First-principles data

CdBe2Se3 [Fdd2, No. 43] / r2SCAN meta-GGA / hole effective mass along a: 0.39 m₀ / hole effective mass along c: 0.82 m₀ / hole mass along the b-axis: 3.1 m₀
C30H32N6O2 [P-1, No. 2] / r2SCAN+rVV10 / hole mass mh at 12° off the b-axis: 1.6 m₀ / mh* (5° from a): 6.2 m₀ / hole effective mass at 3 degrees from the direction perpendicular to the ab plane: 20 m₀